Calculations on monoclinic C2H6Cl4STe (P2_1/c, monoclinic) with r2SCAN+rVV10 shifted to the HSE06 gap yield a RI at 589 nm (close to the ab-plane normal) of 2.11, a real part of the refractive index for E ∥ b at 589 nm of 2.16 and a refractive index for 589 nm light polarised at an angle of 8° to the a-axis of 2.26.
In the lab, Y3Sc2Al3O12 (Ia-3d) shows a refractive index of 1.86 (garnet, at 1060 nm). Calculations on cubic yttrium scandium aluminum garnet (Ia-3d, cubic) with r2SCAN shifted to the HSE06 gap yield a long-wavelength refractive index of 1.85, an ε_inf of 3.43, an optical constant n at 589 nm of 1.88, an Abbe number of 53, a photon energy hν at the 1 per micron onset of direct absorption of 6.37 eV and a calculated absorption edge offset above Eg of 0.26 eV.
With r2SCAN+U, we obtain for monoclinic iron tetrapolyvanadate (P2_1/c, monoclinic) a me* of 18.00 mₑ.
Calculations on tetragonal PdCuCaF6 (P4_2nm, tetragonal) with r2SCAN yield a me* of 4.80 mₑ.